Calculated properties

K2LiScCl6 [I4/m] by HISS → computed min. direct gap 6.272 eV
MnFeGe [Pmmn], Os substituting for Fe, 1 in 8 by GGA-PBEsol → ΔE_sub 1.13 eV
Mg4SiGeO8 [P3m1] by SevenNet-0+D3(BJ) (machine-learned potential) → GH 63.46 GPa, polycrystalline Young's modulus (Hill) 160.4 GPa, highest Γ-point phonon frequency of the simulation cell 942.9 cm-1, formation energy referenced to the P-3m1 phases of Mg2SiO4 and Mg2GeO4 -0.427 meV atom⁻¹, νH 0.264, polycrystalline longitudinal sound velocity 7.421 km/s
VIr8 [I4/mmm] by r²SCAN → a-axis length 8.127 Å, c lattice constant 3.826 Å